rev-vdW-DF2 predicts that K2SnAs2S6 (space group No. 147) has a crystal density of 3.18 g/cm^3 and a signed distance to the hull of all other phases (positive above) of -26 meV per atom. Measurements on K2SnAs2S6 (phase not stated) find a density of 3.18 g/cm³ (calculated from X-ray cell).
DFT (r2SCAN) gives Mg2NBr (space group No. 26) (non-spin-polarized) a crystal density of 3.08 g/cm^3 and a cohesive energy E_c of 3.47 eV atom⁻¹.
DFT (r2SCAN) gives SrSi(PO4)2 (space group P-3) a crystal density of 3.72 g/cm^3, a signed distance to the hull of all other phases (positive above) of 14 meV per atom and a cohesive energy E_c of 5.80 eV atom⁻¹.
DFT (r2SCAN) gives ZnSe (space group Fm-3m) a crystal density of 6.38 g/cm^3, a signed distance to the hull of all other phases (positive above) of 319 meV per atom, a cohesive energy E_c of 2.53 eV atom⁻¹ and a DOS at E_F of 0.23 per eV per atom. In the lab, ZnSe (F-43m) shows a density of 5.27 g/cm³ (300 K) and a cohesive energy of 2.58 eV per atom (heats of formation).
r2SCAN+rVV10 predicts that vacancy-ordered double perovskite Cs2SnCl6 (space group Fm-3m) has a crystal density of 3.65 g/cm^3, a signed distance to the hull of all other phases (positive above) of -95 meV per atom and a cohesive energy E_c of 3.32 eV atom⁻¹.
r2SCAN+rVV10 gives NaBa3Cl7 (space group No. 173) a crystal density of 3.47 g/cm^3, a signed distance to the hull of all other phases (positive above) of 62 meV per atom and a cohesive energy E_c of 4.35 eV atom⁻¹.
DFT (PBEsol) predicts that CoAlSb (space group No. 216) has a crystal density of 7.00 g/cm^3 and a DOS at E_F of 0.46 per eV per atom.
r2SCAN+rVV10 predicts that Cs3Ca2Cl7 (space group No. 139) has a crystal density of 3.04 g/cm^3, a signed distance to the hull of all other phases (positive above) of 2 meV per atom and a cohesive energy E_c of 3.96 eV atom⁻¹.
DFT (r2SCAN) gives orthorhombic BIBO a crystal density of 6.34 g/cm^3, a signed distance to the hull of all other phases (positive above) of -18 meV per atom and a cohesive energy E_c of 6.10 eV atom⁻¹. Measurements on BiB3O6 (C2) find a density of 4.9 g/cm³.
r2SCAN+rVV10 gives Na2TiO3 (space group No. 15) a crystal density of 3.00 g/cm^3, a signed distance to the hull of all other phases (positive above) of 13 meV per atom and a cohesive energy E_c of 5.31 eV atom⁻¹. In experiments on Na2TiO3 (phase not stated), the density is 3.19 g/cm³.
DFT (PBEsol) predicts that CaZrTcH6 (space group F-43m) has a crystal density of 4.87 g/cm^3 and a DOS at E_F of 0.43 per eV per atom.
DFT (PBEsol) gives Pd3Sn2Se2 (space group No. 166) a crystal density of 8.64 g/cm^3 and a DOS at E_F of 0.64 per eV per atom.
r2SCAN+rVV10 gives NaUO3F (space group No. 160) a crystal density of 6.89 g/cm^3, a signed distance to the hull of all other phases (positive above) of -17 meV per atom and a cohesive energy E_c of 5.93 eV atom⁻¹.
r2SCAN+rVV10 gives ScPdP (space group No. 216) a crystal density of 5.74 g/cm^3, a signed distance to the hull of all other phases (positive above) of 221 meV per atom and a cohesive energy E_c of 5.20 eV atom⁻¹.
DFT (PBE) gives Li7TlSe2 (space group No. 139) a crystal density of 3.70 g/cm^3, a signed distance to the hull of all other phases (positive above) of 31 meV per atom, a cohesive energy E_c of 2.68 eV atom⁻¹ and a DOS at E_F of 0.08 per eV per atom.
r2SCAN+rVV10 predicts that NaCa2AlSi2 (space group No. 72) has a crystal density of 2.24 g/cm^3, a signed distance to the hull of all other phases (positive above) of 81 meV per atom, a cohesive energy E_c of 3.51 eV atom⁻¹ and a DOS at E_F of 0.04 per eV per atom.
DFT (r2SCAN) predicts that Rb2HgSnS4 (space group No. 121) has a crystal density of 4.58 g/cm^3 and a cohesive energy E_c of 3.01 eV atom⁻¹.
DFT (r2SCAN) predicts that Li3PH2 (space group No. 161) has a crystal density of 1.37 g/cm^3, a signed distance to the hull of all other phases (positive above) of 61 meV per atom and a cohesive energy E_c of 2.60 eV atom⁻¹.
r2SCAN+rVV10 predicts that Tl2TiS2 (space group No. 164) has a crystal density of 7.69 g/cm^3, a signed distance to the hull of all other phases (positive above) of 53 meV per atom, a cohesive energy E_c of 4.09 eV atom⁻¹ and a DOS at E_F of 0.67 per eV per atom.
r2SCAN+rVV10 predicts that AuTe2Br (space group No. 63) has a crystal density of 7.77 g/cm^3, a signed distance to the hull of all other phases (positive above) of -44 meV per atom, a cohesive energy E_c of 2.80 eV atom⁻¹ and a DOS at E_F of 0.08 per eV per atom.
r2SCAN+rVV10 gives Lu3H4Br2 (space group P-3m1) a crystal density of 8.09 g/cm^3, a signed distance to the hull of all other phases (positive above) of 5 meV per atom, a cohesive energy E_c of 4.06 eV atom⁻¹ and a DOS at E_F of 0.13 per eV per atom.
rev-vdW-DF2 gives Zn2P2Se6 (zinc phosphorus triselenide) (space group No. 148) a crystal density of 4.84 g/cm^3 and a signed distance to the hull of all other phases (positive above) of 13 meV per atom.
DFT (r2SCAN) gives CaTiSi2O7·3H2O (space group No. 1) a crystal density of 2.70 g/cm^3 and a cohesive energy E_c of 5.12 eV atom⁻¹.
DFT (r2SCAN) gives ScV2B4C (space group R-3m) a crystal density of 4.75 g/cm^3, a signed distance to the hull of all other phases (positive above) of 42 meV per atom, a cohesive energy E_c of 6.49 eV atom⁻¹ and a DOS at E_F of 0.40 per eV per atom.